Computed values

Calculations on C27H28AsI2PPd (P1) with r2SCAN+rVV10 yield an average Bader volume of Pd of 22.3 Å3, an average Bader volume of C of 11.1 Å3, an average Bader volume of As of 15.8 Å3, an average Bader volume of P of 9.8 Å3, an average Bader volume of H of 6.8 Å3 and an average Bader volume of I of 49.7 Å3.